crystal & system & functional & remark & result \\
\hline
Rh(CH₂CHCH₂)₃* → Rh(CH₂CHCH₂)₂(CH₂CHCH)* + H* on Rh(111) precovered with 10.2 O/nm² & in-plane cell area 1.57 nm² & harmonic transition-state theory on rev-vdW-DF2 & this method missed its lab check on clean surfaces' barriers; an adsorbed state may be short-lived; may be too fast, as any rise to the separated fragments isn't counted & log10 of the forward rate constant in s⁻¹ (200 °C) 6.5; log10 of the forward rate constant in s⁻¹ (300 °C) 7.7; log10 of the forward rate constant in s⁻¹ (400 °C) 8.4 \\
the reaction Sc(Me-amd)Cp2* → ScCp2* + Me-amd* on Sc/Si-terminated ScSi(010) (axes c < a < b) & Me-amd: N,N'-dimethylacetamidinate & harmonic transition-state theory on optB88-vdW//rev-vdW-DF2 & the same calculation in rev-vdW-DF2 missed its lab check on barriers; an adsorbate's ring lies on the surface, and has nearly left its metal & log10 of the forward rate constant in s⁻¹ (200 °C) 4.7; log10 of the forward rate constant in s⁻¹ (300 °C) 6.3; log10 of the forward rate constant in s⁻¹ (400 °C) 7.5 \\
the reaction Al(CH3)ClI* → AlClI* + CH3* on Al/Cu-terminated θ-CuAl2(101) & - & harmonic transition-state theory on rev-vdW-DF2 & this method missed its lab check on barriers & log10 of the forward rate constant in s⁻¹ (200 °C) 6.3; log10 of the forward rate constant in s⁻¹ (300 °C) 7.3; log10 of the forward rate constant in s⁻¹ (400 °C) 8.1; log10 of the backward rate constant in s⁻¹ (300 °C, per site at unit coverages) 8.8; log10 of the reaction probability per collision from the gas (300 °C) 0.0 \\
splitting of surface-bound SiHCl₃ into adsorbed SiHCl₂ and one chlorine adatom on the silicon-terminated (110) face of Mo₃Si precovered with 14.8 fluorine atoms per square nanometer & in-plane cell area 1.35 nm² & harmonic transition-state theory on RPBE//rev-vdW-DF2 & the surface itself rearranges; the layer rearranges into a lower form than its reference; the layer has a lower arrangement that the search missed; the barrier may be too high, as the path starts above the reactants' lowest state; counts from the reactant's rearranged layer; the top may be too high, as its layer is in a higher form than the reactant's; may include a further rebuilding of the surface; a lower path may have been missed; the reactant is unbound in this method, so this means little & log10 of the forward rate constant in s⁻¹ (200 °C) -41.7; log10 of the forward rate constant in s⁻¹ (300 °C) -32.5; log10 of the forward rate constant in s⁻¹ (400 °C) -26.0 \\